Calculated properties

[DFT (PBEsol)] FeGa₄Ir₂ in C2/m, monoclinic: magnetic moment per atom = 0.29 μB per atom
[hybrid DFT (HSE06)] AuNi in P4/nmm, tetragonal, (100) facet, 11.3 Å thick film (remark: doubtful: the cells may be in different spin or electronic states, so their differences needn't come from the stated change): density of electronic states g(E) within roughly 0.2 eV on either side of the Fermi level = 0.250 states/eV per atom, DOS spin polarization near E_F = -10.79 %, maximum site-projected spin moment = 1.018 μB
[DFT (r2SCAN)] B₆Sr in Pm3̄m, cubic, Ba-on-Sr substitution, substituted fraction x = 1/8: computed HOMO-LUMO gap = 0.000 eV
[vdW-DF2] GeTi in Cmcm, orthorhombic, (001) facet, 5.5 Å thick film: density of electronic states g(E) within roughly 0.2 eV on either side of the Fermi level = 0.522 states/eV per atom